Calculated properties

Task: estimate the rev-vdW-DF2 result for the band of the bend of OH bonded to Si (2 modes per cell) at the reacting site after the step O-H* + Si(nPr)Cl3 → O-SiCl3* + C3H8 on OH-terminated α-cristobalite SiO$_2$(101) with 4.9 single Si-OH groups per nm² (1.6 nm² cell) (remark: not checked against measurements; the product may have lower forms; less sure, as it couples to atoms that were held).
Answer: infrared band strength per cell for out-of-plane polarisation 77 km/mol

Q: What does r2SCAN+rVV10 give for the band of the bend of SiH bonded to three Si (4 modes per cell) at the reacting site after the step Si-H* + RuCp2 → Si-Ru(C5H5)* + CpH on Si(100)-(2×1) with the dangling bond of each dimer atom saturated by H (1.2 nm² cell) (remark: not checked against measurements; this method's intensities are noisy on Si and Ge, and weak ones by twofold or more; the product may have lower forms)?
A: The infrared band strength per cell for out-of-plane polarisation is 0.2 km/mol.